Within PBEsol on HSE06 geometries, an In-site vacancy in InGaZnO4 [P2/m] (Ga and Zn ordered in rows, charge -2, spin 1/2, on the In site with 6 O at a mean 2.19 Å, about Cs symmetry, nucleus: Ga with 5 O at 1.86 to 2.21 Å, 4.62 Å from the atom with the most spin, mean of 2 alike) is found to have a ⁶⁹Ga nuclear quadrupole coupling eQV_zz/h of -11.3 MHz and a spin density integrated over the atom's Voronoi cell of 0.000 electrons.

A Ga self-interstitial in beta-Ga2O3 (charge +2, spin 1/2, about Cs symmetry, nucleus: Ga with 4 O at 1.82 to 2.13 Å and 1 Ga at 2.49 Å, part of the defect and with the most spin) was studied in PBEsol on HSE06 geometries (remark: this charge is never the stable one), where its ⁶⁹Ga nuclear quadrupole coupling eQV_zz/h equals -21.5 MHz and its spin density integrated over the atom's Voronoi cell equals 0.216 electrons.

Within HSE06, the vacancy-Al pair (V_Ga–Al_Ga) in α-GaN (charge 0, spin 3/2, about Cs symmetry, nucleus: Ga with 4 N at 1.93 to 1.95 Å, 1.93 Å from the atom with the most spin, mean of 2 alike) is found to have a ⁶⁹Ga nuclear quadrupole coupling eQV_zz/h of -6.93 MHz, an asymmetry parameter of the electric-field-gradient (EFG) tensor of 0.66, a spin density integrated over the atom's Voronoi cell of -0.003 electrons, a s-orbital spin population in the atom's PAW sphere of -0.005 electrons, an atomic p spin population ρ_p (PAW sphere) of -0.008 electrons and an integrated d spin density inside the atomic PAW sphere of 0.009 electrons.